Simulation summary

According to DFT-r2SCAN, amorphous SiO2/HfO2 with a mixed-oxide dipole layer (50% Ba, 50% Yb) (remark: a learned potential made the glass) has a threshold shift of -0.922 V, an added thickness of 2.78 Å and an energy per cation from its crystalline oxide of -0.804 eV.